| Crystal | Case | Method | Remark | Core-level N 1s binding energy (from the vacuum level of the adsorbate-free surface, calibrated to one measured line) [eV] | Core-level N 1s binding-energy shift (relative to the substrate's own line) [eV] | Initial-state part of the N 1s shift (relative to the substrate's own line) [eV] | Final-state (screening) part of the N 1s shift (relative to the substrate's own line) [eV] |
|---|---|---|---|---|---|---|---|
| β-Si3N4 (0001) with surface densities of 6.0 nm⁻² for NH2 and 6.0 nm⁻² for NH | surface N atom (bonded to H and Si, and to Hf of the adsorbate; accepting an H bond from N; 0.1 Å above the adsorbate-free surface's top heavy atom) beside the adsorbed product of the step N-Hf(NH2)(NMe2)2* + NH3 → N-Hf(NH2)2(NMe2)* + HNMe2 (earlier: Hf(NMe2)4 binds at N-H and loses NMe2 as HNMe2, then NH3 replaces the grafted group's NMe2 with NH2, releasing HNMe2), coverage 0.67 per nm² | r2SCAN ΔSCF on r2SCAN+rVV10 geometries | its lab check passed, but had no case like this; the product may have lower forms | 400.19 | -0.23 | -0.38 | 0.15 |